First-principles data

* Ti-V-Al compound TiVAl₂ [P4/mmm]: DFT (r2SCAN) volume per atom 15.4 Å^3/atom
* AlGeTe3 [P-31m]: r²SCAN+D4 volume per atom 30.1 Å^3/atom